First-principles data

## Al3Ca2Si3O13 [P2_1/m]
r2SCAN results
cell volume per atom: 11 Å³/atom

## La3NiSn3 intermetallic [C2/m]
r2SCAN results
saturation magnetisation μ_0M_s: 0.056 T
degree of spin polarisation at the Fermi energy: -24 %

## lithium uranium molybdenum oxide (Li2UMo2O10) [P-1]
r²SCAN shifted to the HSE06 gap with spin–orbit coupling results
energy at which direct absorption first reaches 1 per micrometre: 4.75 eV
calculated absorption onset energy minus bandgap: 0.44 eV
energy at which direct absorption first reaches 10 per micrometre: 4.99 eV
α_dir(589 nm): 0.00 per μm
photovoltaic efficiency limit of a 0.5 μm film from direct optical transitions: 0.0 %

## ScSi4B18C [C2/m]
r2SCAN results
hole effective mass along [101]: 0.48 mₑ
b-axis hole mass m_h,b: 1.0 mₑ
hole band mass in a direction inclined at 22° to [001]: 1.6 mₑ

## Ba6As2PCl3 [C2/m]
r²SCAN with spin–orbit coupling results
spin splitting of the valence band: 0.00 meV
linear spin-splitting coefficient for holes: 0.00 eV Å
conduction band spin-splitting energy: 0.00 meV
coefficient α of the linear-in-k spin splitting in the conduction band: 0.00 eV Å

## hafnium titanium silicide (Hf2Ti3Si4) [P2_1/c]
r2SCAN results
optical dielectric constant (real part, 633 nm): 5.6
imaginary dielectric function ε_2(633 nm): 18

## Hf4PdGa intermetallic [I422]
r2SCAN results
avg. Bader vol. (Hf): 18.7 Å³
avg. Bader vol. (Pd): 22.2 Å³
avg. Bader vol. (Ga): 20.3 Å³

## MgIn2Ga9 intermetallic [P4/mmm]
r2SCAN results
modulus of the indium nuclear quadrupole coupling e²Qq/h: 64.0 MHz
In NQR frequency ν_NQR (highest line): 10.7 MHz